First-principles data

Crystal, Symmetry, System, Method, Result
Pt2Se3Te3Ti, P3m1, "phosphorus-for-tellurium substitution (PTe) (site 1 of 3), substitution level 1/12", BEEF-vdW, density of states N(E) averaged over approximately E_F ± 0.4 eV 0.473 states/eV per atom; spin polarisation of the electronic states near the Fermi level 27.77 %; M_tot per cell 1.426 μB; max. atomic spin moment m_s 0.386 μB
Ag3AlZn3, P63/m, -, r2SCAN+SOC, density of states N(E) averaged over approximately E_F ± 0.4 eV 0.235 states/eV per atom
211 MAX phase AlCTi2, -, -, mTASK, density of states N(E) averaged over approximately E_F ± 0.4 eV 0.314 states/eV per atom
Ge2V2Zr, P4/mbm, -, AM05, density of states N(E) averaged over approximately E_F ± 0.4 eV 0.688 states/eV per atom
GaMg6Zn, Amm2, -, MS0, density of states N(E) averaged over approximately E_F ± 0.4 eV 0.332 states/eV per atom
GeMg3Rh3, R-3m, "zinc-for-magnesium substitution (ZnMg), substitution level 1/12", r2SCAN+rVV10, density of states N(E) averaged over approximately E_F ± 0.4 eV 0.200 states/eV per atom
Mo3ReS4Se4, P3m1, "tellurium-for-selenium substitution (TeSe) (site 3 of 4), substitution level 1/12", r2SCAN+D3(BJ), density of states N(E) averaged over approximately E_F ± 0.4 eV 0.352 states/eV per atom
ordered CaZn2Ge0.5Si1.5, P-4m2, "neutral zinc vacancy (VZn) (site 1 of 3), supercell of 30 atoms", HISS, density of states N(E) averaged over approximately E_F ± 0.4 eV 0.193 states/eV per atom
BSc6Se5, C2/m, "sulfur-for-selenium substitution (SSe) (site 3 of 3), substitution level 1/15", LDA, density of states N(E) averaged over approximately E_F ± 0.4 eV 0.446 states/eV per atom
Al4Cu2NiRh, Amm2, "neutral rhodium vacancy (VRh), supercell of 32 atoms", PBEsol, density of states N(E) averaged over approximately E_F ± 0.4 eV 0.295 states/eV per atom
Au3CaMg2, P4/mmm, -, TPSS, density of states N(E) averaged over approximately E_F ± 0.4 eV 0.370 states/eV per atom
RhHg2, P4/mmm, "neutral Hg-on-Rh antisite, 24-atom cell", LDA, density of states N(E) averaged over approximately E_F ± 0.4 eV 0.390 states/eV per atom